Computed values

Q: What does DFT-r2SCAN give for Y2Pd4Zn3 (space group #64)?
A: The number of electrons in occupied 4d states per Y atom is 2.1, the occupied Y 4d band center relative to the Fermi level is -2.67 eV, the number of electrons in occupied 4d states per Pd atom is 9.4, the occupied Pd 4d band center relative to the Fermi level is -3.37 eV, the number of electrons in occupied 3d states per Zn atom is 10 and the occupied Zn 3d band center relative to the Fermi level is -7.40 eV.